| compound | symmetry | functional | volume per atom [Å³/atom] |
|---|---|---|---|
| ScIr₂O₆ | P3̄1m, #162 | r²SCAN | 11 |